First-principles data

PET-MAD-S 1.6 (machine-learned potential) predicts that Ag1 Nb4 Ru5 (C2/m) has a GH of 75.87 GPa, a Young's modulus E in the Hill approximation of 201.4 GPa, a ν (Hill average) of 0.327, a vL (polycrystal) of 5.338 km s⁻¹, a transverse elastic wave velocity in the polycrystal of 2.707 km s⁻¹ and a θD from elastic constants of 360.0 K.